Computed values

According to PBE+D3(BJ), trigonal VSn3S4Se4 (P-3m1) (-2% [1-100] uniaxial strain) has a mean transverse strain ε_trans of 0.656 %.
According to PBEsol, wurtzite ZnS (+0.8% [11-20] uniaxial strain) has a mean transverse strain ε_trans of -0.239 %.
At the PBEsol level, tetragonal WMo5 (P4/mmm) (-2.4% [001] uniaxial strain) shows a mean transverse strain ε_trans of 0.634 %.
At the PBEsol level, hexagonal W2Mn3Si (P63/mmc) (-3.6% [0001] uniaxial strain) shows a mean transverse strain ε_trans of 1.009 %.
At the PBE level, tetragonal TaWTe8 (P422) (-0.5% [001] uniaxial strain) shows a mean transverse strain ε_trans of 0.062 %.
According to PBEsol, rhombohedral In2Ga2As3Sb (R3m) (+1.5% [0001] uniaxial strain) has a mean transverse strain ε_trans of -0.349 %.
According to r2SCAN, rhombohedral Mg3GaAlO6 (R3m) (+1.5% [0001] uniaxial strain) has a mean transverse strain ε_trans of -0.347 %.
According to LDA, AuCu2 (P-3m1) (-2% uniaxial strain along [0001]) has a mean transverse strain ε_trans of 0.663 %.
At the PBEsol level, trigonal MgZn2O3 (P3m1) (-2% [1-100] uniaxial strain) shows a mean transverse strain ε_trans of 0.736 %.
According to PBEsol, Si2CGe (P3m1) (+0.8% uniaxial strain along [11-20]) has a mean transverse strain ε_trans of -0.300 %.
At the rev-vdW-DF2 level, trigonal MoWSSe3 (P3m1) (-3% [0001] uniaxial strain) shows a mean transverse strain ε_trans of 0.192 %.
At the LDA level, trigonal LiBS2 (P3m1) (+1% [0001] uniaxial strain) shows a mean transverse strain ε_trans of -0.117 %.
According to PBE, NiAs-type MnSe (-1% [1-100] uniaxial strain) has a mean transverse strain ε_trans of 0.248 %.
At the rev-vdW-DF2 level, trigonal Ge2SbGaTe5 (P3m1) (+1.2% [0001] uniaxial strain) shows a mean transverse strain ε_trans of -0.321 %.
At the PBE+D3(BJ) level, trigonal ScTaSe2Te2 (P3m1) (+1% [11-20] uniaxial strain) shows a mean transverse strain ε_trans of -0.337 %.
According to PBE+D3(BJ), hexagonal ZrCl3 (P63/mcm) (+0.75% [1-100] uniaxial strain) has a mean transverse strain ε_trans of -0.106 %.
According to PBEsol, SnSi3 (R3m) (+1.5% uniaxial strain along [0001]) has a mean transverse strain ε_trans of -0.303 %.
At the r2SCAN level, NiAs-type NiBi (+2% [0001] uniaxial strain) shows a mean transverse strain ε_trans of -0.739 %.
According to rev-vdW-DF2, tetragonal FeSe (P4/nmm) (+3% [110] uniaxial strain) (remark: doubtful) has a mean transverse strain ε_trans of -0.793 %.
According to PBEsol, EuGeN2 (P3m1) (+2.4% uniaxial strain along [1-100]) has a mean transverse strain ε_trans of -0.860 %.
According to r2SCAN, Pb2Sn4SSe5 (Cm) (-1.5% uniaxial strain along [001]) (remark: doubtful: the cell's symmetry or starting geometry may have kept it from a lower structure) has a mean transverse strain ε_trans of 0.291 %.
According to r2SCAN, tetragonal ordered Sn0.3Si0.7 (I-4m2) (-1.5% [001] uniaxial strain) has a mean transverse strain ε_trans of 0.442 %.
At the PBEsol level, trigonal NbSiC2 (P3m1) (+0.75% [1-100] uniaxial strain) shows a mean transverse strain ε_trans of -0.173 %.
According to PBE+D3(BJ), trigonal MoVS2Te2 (P3m1) (-1.5% [1-100] uniaxial strain) has a mean transverse strain ε_trans of 0.310 %.